YPd3Au4 in I4/mmm was studied in DFT-r2SCAN, where its field gradient Vzz (Au) equals -7.81 ×10²¹ V/m², its field gradient's asymmetry (Au) equals 0.03, its quadrupole coupling size (Au) equals 103 MHz and its highest NQR line (Au) equals 51.7 MHz. hexagonal barium lanthanum platinum boride BaLaPt8B2 in P6/mmm was studied in DFT-r2SCAN, where its field gradient Vzz (B) equals -0.23 ×10²¹ V/m², its quadrupole coupling size (B) equals 0.230 MHz and its highest NQR line (B) equals 0.115 MHz. Within DFT-r2SCAN, orthorhombic Co4Ni3Pt intermetallic in Pmma is found to have a field gradient Vzz (Pt) of 2.55 ×10²¹ V/m² and a field gradient's asymmetry (Pt) of 0.02. Within DFT-r2SCAN, tetragonal barium iridium silicide Ba3Ir4Si16 in I4/mmm is found to have a field gradient Vzz (Ir) of -9.60 ×10²¹ V/m², a field gradient's asymmetry (Ir) of 0.34, a quadrupole coupling size (Ir) of 189 MHz and a highest NQR line (Ir) of 96.4 MHz. Within DFT-r2SCAN, tetragonal lanthanum manganese gold carbide La2MnAuC in P4/mmm is found to have a field gradient Vzz (Au) of 7.02 ×10²¹ V/m², a field gradient's asymmetry (Au) of 0.00, a quadrupole coupling size (Au) of 92.8 MHz and a highest NQR line (Au) of 46.4 MHz. Within r2SCAN+rVV10, monoclinic rubidium mercury indium iodide RbHgInI2 in C2/m is found to have a field gradient Vzz (Hg) of 5.49 ×10²¹ V/m² and a field gradient's asymmetry (Hg) of 0.01. Within DFT-r2SCAN, Sc4NiAu2Zn in R-3m is found to have a field gradient Vzz (Au) of 1.56 ×10²¹ V/m² and a field gradient's asymmetry (Au) of 0.00. tetragonal Ba2Sr2Pt intermetallic in P4/mmm was studied in DFT-r2SCAN, where its field gradient Vzz (Pt) equals -6.23 ×10²¹ V/m² and its field gradient's asymmetry (Pt) equals 0.00.